{"compound": "CaHfO3", "space_group": "Pm-3m", "system": "on the lattice of SrHfO3", "method": "DFT (r2SCAN)", "lowest optical phonon at the zone centre (negative if imaginary) [cm⁻¹]": -159.7}